DFT results

[r2SCAN] AlCoSc (P-62m): mean Bader basin volume (Sc) = 11.0 Å³, mean Bader basin volume (Co) = 24.4 Å³, mean Bader basin volume (Al) = 11.5 Å³
[r2SCAN+rVV10] VLiK2Se4 (Fddd): mean Bader basin volume (K) = 22.3 Å³, mean Bader basin volume (Li) = 3.6 Å³, mean Bader basin volume (V) = 10.7 Å³, mean Bader basin volume (Se) = 41.0 Å³
[r2SCAN] Be17Nb2 (R-3m): mean Bader basin volume (Nb) = 15.5 Å³, mean Bader basin volume (Be) = 4.1 Å³
[r2SCAN+U] MoUCa2O6 (R3): mean Bader basin volume (Ca) = 12.2 Å³, mean Bader basin volume (U) = 15.4 Å³, mean Bader basin volume (Mo) = 12.7 Å³, mean Bader basin volume (O) = 14.2 Å³
[r2SCAN] GaRh2La5 (I4/mcm): mean Bader basin volume (La) = 26.2 Å³, mean Bader basin volume (Rh) = 28.1 Å³, mean Bader basin volume (Ga) = 35.5 Å³
[r2SCAN] LuRbO2 (P6_3/mmc): mean Bader basin volume (Rb) = 22.0 Å³, mean Bader basin volume (Lu) = 12.2 Å³, mean Bader basin volume (O) = 15.3 Å³
[r2SCAN+rVV10] Pt2Te (Cmcm): mean Bader basin volume (Pt) = 17.9 Å³, mean Bader basin volume (Te) = 26.3 Å³
[r2SCAN] LaAgOS (lanthanum silver oxysulfide) (P4/nmm): mean Bader basin volume (Ag) = 18.3 Å³, mean Bader basin volume (La) = 19.5 Å³, mean Bader basin volume (O) = 13.1 Å³, mean Bader basin volume (S) = 24.5 Å³